Simulation summary

When a two-dimensional (2D) nanosheet of monoclinic Bi₂Sb₃GaTe₉ [Cm] (1 monolayer) is calculated with rVV10 (remark: doubtful), the ionisation energy is 5.21 eV.
We ran DFT-LDA on rhombohedral ordered Cd₀.₅Hg₀.₅O (11-20) [R-3m] (slab thickness = 5.2 Å) and found that its ionisation energy is 5.27 eV.
We ran r²SCAN+rVV10 on tetragonal SrMg₂Sn₂ (100) [P4/nmm] (slab thickness = 7.1 Å) and found that its ionisation energy is 3.13 eV.
When the (11-20) surface of LaOH [R-3m] (10.0 Å film) is calculated with GGA-PBEsol, the ionisation energy is 3.90 eV.
We ran r²SCAN+SOC on orthorhombic In₂AlN₂As (100) [Imm2] (slab thickness = 5.5 Å) and found that its ionisation energy is 5.31 eV.
When the (001) surface of CsAu2F7 [C2/c] (12.6 Å film) is calculated with r2SCAN meta-GGA, the ionisation energy is 8.15 eV.
When monoclinic ordered In₀.₂₅Al₀.₇₅P (010) [Cm] (slab thickness = 7.9 Å) is calculated with mBEEF, the ionisation energy is 6.15 eV.
We ran HISS+SOC on half-Heusler TiIrAs (110) (slab thickness = 8.3 Å) and found that its ionisation energy is 4.52 eV.
When a neutral S vacancy (site 1 of 3) in a sheet of Pt2S3Se (36-atom cell) is calculated with WC (remark: doubtful), the ionisation energy is 5.59 eV.
When monoclinic NbVO₅ (010) [P2₁/m] (slab thickness = 5.5 Å) is calculated with N12, the ionisation energy is 7.22 eV.
We ran HSE06 hybrid DFT on hexagonal YAuSi (11-20) [P6₃mc] (slab thickness = 4.3 Å) and found that its ionisation energy is 4.44 eV.
We ran HSE06 hybrid DFT on the (11-20) surface of LiSrP [P-6m2] (8.5 Å film) and found that its ionisation energy is 3.16 eV.
We ran MS1 on monoclinic WInO₄ (001) [P2₁/c] (slab thickness = 10.6 Å) and found that its ionisation energy is 6.04 eV.
We ran TASK on a two-dimensional (2D) nanosheet of rhombohedral Cu₂SnCl₆ [R3] (4-layer stack) (remark: doubtful) and found that its ionisation energy is 5.51 eV.
We ran HSE06 hybrid DFT on monoclinic strontium tellurate (010) [P2/c] (slab thickness = 18.1 Å) and found that its ionisation energy is 6.57 eV.
When trigonal RbGeO₆I (11-20) [P312] (slab thickness = 10.1 Å) is calculated with r2SCAN meta-GGA, the ionisation energy is 6.75 eV.
When tetragonal BPSe₄ (100) [I-4] (slab thickness = 5.6 Å) is calculated with GGA-PBEsol, the ionisation energy is 5.61 eV.
We ran HSE06 hybrid DFT on monoclinic YCuSTe (010) [P2₁/c] (slab thickness = 7.4 Å) and found that its ionisation energy is 5.45 eV.
When orthorhombic SrPb₄Se₅ (010) [Immm] (slab thickness = 12.2 Å) is calculated with HSEsol, the ionisation energy is 4.76 eV.
We ran HSE06 hybrid DFT on monoclinic KCNSe (010) [P2₁/c] (slab thickness = 11.2 Å) and found that its ionisation energy is 6.03 eV.
We ran TASK on orthorhombic P₄N₆O (010) [Pnnm] (slab thickness = 6.9 Å) and found that its ionisation energy is 6.83 eV.
We ran r²SCAN+SOC on double perovskite Sr₂YSbO₆ (010) (slab thickness = 8.8 Å) and found that its ionisation energy is 5.90 eV.
When the (11-20) surface of RbMgCrF6 [P312] (10.5 Å film) is calculated with r2SCAN meta-GGA, the ionisation energy is 6.66 eV.
We ran DFT-LDA on tetragonal ScAsTe (100) [P4/nmm] (slab thickness = 3.9 Å) and found that its ionisation energy is 5.19 eV.
When a sheet of MgBi2Te4 [R-3m] (1 layer) is calculated with r²SCAN+D3(BJ), the ionisation energy is 5.38 eV.
When a two-dimensional (2D) nanosheet of tetragonal Cu₂MoSe₄ [I-42m] (4-layer stack) is calculated with optPBE-vdW, the ionisation energy is 5.42 eV.
When vacancy-ordered double perovskite potassium hexachlorotitanate (111) (slab thickness = 5.6 Å) is calculated with HISS, the ionisation energy is 8.35 eV.
When monoclinic calcium metaniobate (010) [C2/m] (slab thickness = 7.6 Å) is calculated with SG4, the ionisation energy is 6.43 eV.
When the (100) surface of HfVO4 [C2/m] (18.1 Å film) is calculated with HSE06 hybrid DFT, the ionisation energy is 6.48 eV.
When rhombohedral CsLaSTe (11-20) [R3m] (slab thickness = 8.9 Å) is calculated with optB88-vdW, the ionisation energy is 4.13 eV.
We ran GGA-PBEsol on triclinic BaSr₂CrF₈ (110) [P-1] (slab thickness = 7.1 Å) and found that its ionisation energy is 4.48 eV.
We ran r²SCAN+D3(BJ) on a two-dimensional (2D) nanosheet of monoclinic HfPt₂S₃Se₃ [Cm] (1 monolayer) (remark: doubtful) and found that its ionisation energy is 5.82 eV.